We ran hybrid DFT (HSE06) on Bi<sub>5</sub>Se<sub>12</sub>Y<sub>3</sub> (R3m, #160) and found that its computed direct band gap is 1.54 eV.
When LaSe<sub>2</sub>Tl (Amm2, #38) is calculated with HSEsol, the computed direct band gap is 1.03 eV, the ρ<sub>calc</sub> is 7.93 g/cm^3 and the energy relative to the most stable decomposition products is 74 meV/atom.
When AsBiTe<sub>3</sub> (R3m, #160) is calculated with hybrid DFT (HSE06), the computed direct band gap is 0.83 eV.
When Fe<sub>3</sub>Mg<sub>7</sub>O<sub>10</sub> (P4/mmm, #123) is calculated with r²SCAN+U, the computed direct band gap is 2.91 eV.
When AgTe<sub>4</sub>Tl<sub>4</sub>Y (P2<sub>1</sub>/m, #11) is calculated with hybrid DFT (HSE06), the computed direct band gap is 1.60 eV.
We ran DFT (r2SCAN) on CaCoLi<sub>2</sub>O<sub>4</sub> (I-42m, #121) and found that its computed direct band gap is 1.39 eV.
We ran r²SCAN+rVV10 on Br<sub>4</sub>F<sub>2</sub>K<sub>2</sub>Nb (C2/m, #12) and found that its computed direct band gap is 1.39 eV.
We ran DFT (r2SCAN) on Ag<sub>2</sub>Cl<sub>4</sub>Hg (P2<sub>1</sub>/m, #11) and found that its computed direct band gap is 1.67 eV.
When K6LaSb3 (Cmc21) is calculated with hybrid DFT (HSE06), the computed direct band gap is 1.37 eV.
When B<sub>4</sub>C<sub>2</sub>Lu<sub>2</sub>O<sub>12</sub> (C2, #5) is calculated with hybrid DFT (HSE06), the computed direct band gap is 5.41 eV.
When Hf<sub>7</sub>N<sub>4</sub>O<sub>8</sub> (P1, #1) is calculated with hybrid DFT (HSE06), the computed direct band gap is 4.64 eV.
We ran hybrid DFT (HSE06) on ClGaTe (P3m1, #156) and found that its computed direct band gap is 2.77 eV.
When Ac<sub>2</sub>Cl<sub>3</sub>N (Ibam, #72) is calculated with hybrid DFT (HSE06), the computed direct band gap is 4.33 eV.
When mercuric oxide (HgO) (I4<sub>1</sub>/acd, #142) is calculated with hybrid DFT (HSE06), the computed direct band gap is 2.76 eV.
When K2SrBr4 (I-42d) is calculated with HSEsol, the computed direct band gap is 5.39 eV, the ρ<sub>calc</sub> is 3.70 g/cm^3 and the energy relative to the most stable decomposition products is 21 meV/atom.
When CaSnTe<sub>4</sub>Tl<sub>2</sub> (I-42m, #121) is calculated with hybrid DFT (HSE06), the computed direct band gap is 1.24 eV and the ρ<sub>calc</sub> is 6.40 g/cm^3.